HSE06 hybrid DFT gives a Mn interstitial defect in Si (charge +2, spin 5/2, about Td symmetry, nucleus: Si with 4 Si at 2.35 to 2.36 Å, 5.96 Å from the atom with the most spin, mean of 12 alike) a Voronoi atomic spin population ρ of 0.004 electrons and a l = 1 component of the spin population in the atom's PAW sphere of 0.002 electrons.